| Crystal | Symmetry | Case | Functional | Remark | Result |
|---|---|---|---|---|---|
| monoclinic hafnia | - | point defect $\mathrm{N_{O}}$, on the 4e site with 3 Hf + 1 O neighbours at a mean 2.19 Å | DD-RSH-CAM | an unsure finite-size correction; the carriers may be the host's own; a charge may not be stable; this method missed its lab check | E(5+/4+) - E$_{VBM}$ 0.97 eV; E$_{CBM}$ - E(5+/4+) 5.82 eV |
| magnesium aluminate spinel | Fd$\bar{3}$m | point defect $\mathrm{B_{i}}$ | r2SCAN with HSE06 band edges | a lower state may be missing; a charge may not be stable; the host's gap may be too narrow | E(1-/2-) - E$_{VBM}$ 6.95 eV; E$_{CBM}$ - E(1-/2-) 0.23 eV |
| 2H-molybdenum disulphide | - | point defect $\mathrm{Ce_{Mo}}$ | DD-RSH-CAM | less sure for a partly filled d or f shell; not checked against measurements | E(1-/2-) - E$_{VBM}$ 0.70 eV; E$_{CBM}$ - E(1-/2-) 0.76 eV |
| hexagonal boron nitride | - | point defect $\mathrm{Mo_{i}}$ | r2SCAN+rVV10 with HSE06 band edges | a lower state may be missing; less sure for a partly filled d or f shell; an unsure finite-size correction; the host's gap may be too narrow | E(2+/1+) - E$_{VBM}$ 1.13 eV; E$_{CBM}$ - E(2+/1+) 4.38 eV |
| beta-silicon nitride | - | point defect $\mathrm{O_{i}}$, net spin 0 μB at charge 0 and 1 μB at charge -1 | HSE06 hybrid DFT | one charge is never the lowest (negative U) | E(0/1-) - E$_{VBM}$ 2.53 eV; E$_{CBM}$ - E(0/1-) 3.24 eV |
| 4H-SiC | P63mc | interstitial Fe, net spin 2 μB at charge +2 and 3 μB at charge +1, in a metastable form at charge +2 | DD-r2SCAN | a lower electronic state was found | E(2+/1+) - E$_{VBM}$ 0.37 eV; E$_{CBM}$ - E(2+/1+) 3.13 eV |
| α-quartz GeO2 | P3121 | Ga on Ge's site | DD-RSH-CAM | the host's gap may be too wide; this method missed its lab check | E(0/1-) - E$_{VBM}$ 3.59 eV; E$_{CBM}$ - E(0/1-) 5.08 eV |
| zircon-type hafnium silicate | - | point defect $\mathrm{B_{O}}$ | DD-RSH-CAM | - | E(1+/1-) - E$_{VBM}$ 5.77 eV; E$_{CBM}$ - E(1+/1-) 3.10 eV; E(1-/2-) - E$_{VBM}$ 6.59 eV; E$_{CBM}$ - E(1-/2-) 2.28 eV; E(2-/3-) - E$_{VBM}$ 6.89 eV; E$_{CBM}$ - E(2-/3-) 1.97 eV |
| indium gallium zinc oxide | R3m | point defect $\mathrm{Ag_{In}}$ | DD-RSH-CAM | less sure for a partly filled d or f shell; the host's gap may be too wide | E(0/1-) - E$_{VBM}$ 2.63 eV; E$_{CBM}$ - E(0/1-) 1.84 eV; E(1-/2-) - E$_{VBM}$ 3.58 eV; E$_{CBM}$ - E(1-/2-) 0.88 eV |
| corundum (aluminum oxide) | - | point defect $\mathrm{Ru_{Al}}$, net spin 1 μB at charge -2 and 2 μB at charge -3, in a metastable form at charge -2 | HSE06 hybrid DFT | one charge is never the lowest (negative U) | E(2-/3-) - E$_{VBM}$ 7.28 eV; E$_{CBM}$ - E(2-/3-) 0.84 eV |
| germanium | - | point defect $\mathrm{Zn_{i}}$, net spin 0 μB at charge +2 and 1 μB at charge +1 | DD-r2SCAN | - | E(2+/1+) - E$_{VBM}$ 0.01 eV; E$_{CBM}$ - E(2+/1+) 0.70 eV |
| monoclinic ZrO2 | P21/c | Rh on Zr's site, net spin 1 μB at charge 0 and 0 μB at charge -1 | HSE06 hybrid DFT | - | E(0/1-) - E$_{VBM}$ 1.81 eV; E$_{CBM}$ - E(0/1-) 3.48 eV |
| tetragonal BTO | P4mm | point defect $\mathrm{N_{i}}$ | r2SCAN with HSE06 band edges | the perfect host is probably unstable at 0 K; a lower state may be missing; the host's gap is unsure | E(3+/2+) - E$_{VBM}$ 1.22 eV; E$_{CBM}$ - E(3+/2+) 2.09 eV; E(2+/0) - E$_{VBM}$ 1.75 eV; E$_{CBM}$ - E(2+/0) 1.56 eV; E(0/1-) - E$_{VBM}$ 2.34 eV; E$_{CBM}$ - E(0/1-) 0.96 eV |
| trigonal yttrium oxyfluoride | - | point defect $\mathrm{Gd_{Y}}$ | G0W0 from r2SCAN + r2SCAN relaxation energies | the carriers may be the host's own; a charge may not be stable; the host's gap may be too narrow; the carriers probably lie mostly on the host's atoms; not converged with the cell's size; not checked against measurements; 4f levels left out | E(1-/2-) - E$_{VBM}$ 6.93 eV |
| 2H-tungsten diselenide | - | point defect $\mathrm{Bi_{Se}}$ | G0W0 from r2SCAN + r2SCAN+rVV10 relaxation energies | spin-orbit coupling matters here, and is left out; not converged with the cell's size; not checked against measurements | E(0/1-) - E$_{VBM}$ 0.31 eV |
| α-quartz silica | P3$_2$21 | point defect $\mathrm{Be_{Si}}$, in its lowest form at each charge | HSEsol | the spin is unsure; not checked against measurements | E(0/1-) - E$_{VBM}$ 2.38 eV |
| cubic Sc2O3 | Ia-3 | interstitial F | HSE06 hybrid DFT | a lower state may be missing; the host's gap may be too narrow; the guest may have taken a host atom's site; this method missed its lab check | E(3+/2+) - E$_{VBM}$ 0.36 eV; E$_{CBM}$ - E(3+/2+) 5.35 eV; E(2+/1+) - E$_{VBM}$ 0.70 eV; E$_{CBM}$ - E(2+/1+) 5.01 eV; E(1+/1-) - E$_{VBM}$ 1.53 eV; E$_{CBM}$ - E(1+/1-) 4.19 eV |
| beta-Ga2O3 | C2/m | interstitial N | G0W0 from r2SCAN + r2SCAN relaxation energies | a lower state may be missing; an unsure finite-size correction; a charge may not be stable; the host's gap may be too narrow; not converged with the cell's size; not checked against measurements | E(3+/2+) - E$_{VBM}$ 1.67 eV |
| single potassium atom adsorbed on a suspended InSe monolayer | - | - | HSE06 hybrid DFT | depends on the cell's size; the carrier is lower when delocalised; such values missed their lab check | E(0/1-) - E$_{VBM}$ 2.90 eV; E$_{CBM}$ - E(0/1-) -0.63 eV; vacuum-referenced (0/-1) charge transition level -3.54 eV |
| aluminum nitride | - | $\mathrm{Li_{Al}}$-$\mathrm{C_{N}}$ complex, in its lowest form at each charge | DD-r2SCAN | not checked against measurements | E(1-/2-) - E$_{VBM}$ 2.69 eV; pressure coefficient of ε(-1/-2) − E$_V$ 7 meV/GPa; pressure coefficient of E$_C$ − ε(-1/-2) 36 meV/GPa |
| tetragonal PbTiO3 | P4mm | interstitial Co | HSE06 + a hydrogenic model with r2SCAN's band mass | a lower state may be missing; less sure for a partly filled d or f shell; the host's gap is unsure; this method missed its lab check | E(1+/0) - E$_{VBM}$ 3.14 eV; E$_{CBM}$ - E(1+/0) 0.01 eV |
| gallium nitride | - | point defect $\mathrm{Pt_{i}}$, net spin 1 μB at charge +1 and 0 μB at charge 0 | HISS | this method missed its lab check | E(1+/0) - E$_{VBM}$ 1.52 eV; E$_{CBM}$ - E(1+/0) 2.54 eV |
| substitutional N on the O site in amorphous In-Zn-O (In:Zn = 1:3) | - | at an O site originally bonded to Zn at 1.93 Å, Zn at 2.02 Å, Zn at 2.03 Å, In at 2.11 Å | HSE06 hybrid DFT | a learned potential made the glass; not checked against measurements, and a related check on crystals missed; one site in one model | E(1+/1-) - E$_{VBM}$ 1.40 eV |
| zinc oxide | - | $\mathrm{H_{i}}$-$\mathrm{V_{O}}$ complex, net spin 0 μB at charge +3 and 1 μB at charge +2, in a metastable form at charge +3 | HISS | one charge is never the lowest (negative U); the pair isn't bound at some charges; this method missed its lab check | E(3+/2+) - E$_{VBM}$ 1.89 eV; E$_{CBM}$ - E(3+/2+) 1.57 eV |